Computed values

compound, symmetry, system, theory, remark, result
SrGe2I6, C2/m, -, r2SCAN+rVV10, -, cell parameter a 18.61 Å; cell parameter along the b axis 4.379 Å; cell parameter along the c axis 8.838 Å; theoretical density 4.677 g/cm3; mean NN distance 3.030 Å; conventional unit cell angle β 101.4 °
SnGe3Te4, Pm, "Sn_{Te}^× (site 4 of 4), supercell size: 32 atoms, reference: pure elements", r2SCAN+rVV10, -, formation enthalpy 1.3 eV
TiCuAl, Amm2, "Vac_{Ti}^× (next to 5 Al, 7 Cu and 4 Ti), supercell size: 36 atoms, reference: pure elements", DFT-r2SCAN, -, formation enthalpy 2.8 eV
BeHg3S4, I-42m, "(100) facet, film thickness 5.6 Å", DFT-PBEsol, -, electron affinity 5.0 eV
Rb2NbCl6, Fm-3m, "vanadium substitutional on Nb, 1/4 substitution", OFR2, "doubtful: a missing or small moment may come from starting with too little spin, or none", density of states within about 0.4 eV of the Fermi energy 0.553 states/eV per atom; spin polarization ratio near the Fermi energy 20.24 %; net spin magnetization integrated over the cell 2.113 μB
CsAuNH3, C2/c, "Rb_{Cs}, 1/8 substitution", DFT-r2SCAN, -, cell parameter a 7.600 Å; cell parameter along the b axis 6.975 Å; cell parameter along the c axis 16.55 Å; average of the 14 shortest interatomic distances from the doping site 3.359 Å; relative change in volume per atom -1.140 %
WReSe4, Pmmn, "sheet, 1 layer", r2SCAN+D3(BJ), -, E_vac − E_F 4.4 eV
diamond cubic Si, -, "Ru_{Si}, 1/54 substitution", DFT-r2SCAN, doubtful, energy of substitution 1.0 eV
Ta2Nb5Co6, R-3m, "(10-11) facet, film thickness 12.6 Å", DFT-HSE06, doubtful: it includes the strain energy of another functional's geometry, surface energy 3.1 J m⁻²
Sc3ZrGa12, P4/mmm, "Nb_{Sc} (site 2 of 2), 1/6 substitution", BEEF-vdW, doubtful: it includes the strain energy of another functional's geometry, energy of substitution 1.4 eV
TlOCl, -, "I_{Cl} in a sheet, 1/8 substitution", DFT-HSE06, -, energy of substitution 0.5 eV
ScZr2Bi, Cmcm, -, DFT-HSE06, doubtful: it includes the strain energy of another functional's geometry, E_f -0.5 eV/atom